When distorted-rutile niobium(IV) oxide [I4₁/a, tetragonal] (under 3 GPa pressure) is calculated with HSE (remark: without LO-TO splitting), the maximum zone-center phonon frequency (no LO-TO splitting) is 847 cm⁻¹.